Calculated properties

Nb4SeS7 in P3m1 / HSE12 (remark: doubtful: it includes the strain energy of another functional's geometry) / excess enthalpy over a mechanical mixture of P-3m1 NbSe2 and P-3m1 NbS2 -0.264 meV/atom